[RPBE//r2SCAN+rVV10] bare rutile GeO2(110), etch step SF4(g) → F (on 1 Ge) + SF3 (on 1 O) (SF4 breaking its S-F bond), 1.07 nm² cell (remark: not checked against measurements; sensitive to the slab's thickness): reaction energy (from the separated reactants to the product) = -0.51 eV
[RPBE on r2SCAN geometries] tantalum interstitial in amorphous Ta₃₆Si₁₄N₅₀, relaxed from the largest voids, mean over sites (remark: the same calculation in r2SCAN missed its lab check; a learned potential made the glass; an estimate, as the glass settled further at some sites; the glass settled further at some sites; other atoms move most in some hops; single hops understate the barrier to diffusion): solution energy at the easiest hop's saddle (against bulk Ta) = 1.95 eV
[PBEsol] Si(100)-(2×1) with the dangling bond of each dimer atom saturated by H, band of the C-C stretch of CH3 bonded to C (mixed with the C-C stretch of CH bonded to two C; the higher in wavenumber of 2 such; 2 modes per cell) at the reacting site after the step Si-H* + Ir(acac)3 → Si-Ir(acac)2* + Hacac, 1.2 nm² cell (remark: the product may have lower forms): harmonic wavenumber (intensity-weighted mean) = 1268 cm-1
[r2SCAN+rVV10] β-Si3N4(0001) with 6.0 NH2 and 6.0 NH per nm², band of the symmetric Hf-N stretch of NH2 bonded to Hf (one mode per cell) at the reacting site after the step N-Hf(NH2)(NEtMe)2* + NH3 → N-Hf(NH2)2(NEtMe)* + HNEtMe (earlier: Hf(NEtMe)4 binds at N-H and loses NEtMe as HNEtMe, then NH3 replaces the grafted group's NEtMe with NH2, releasing HNEtMe), 1.5 nm² cell (remark: the product may have lower forms): mean length of the stretching bonds = 2.050 Å, Cartesian force constant between the bond's two atoms (along the bond) = 16.2 eV/Å²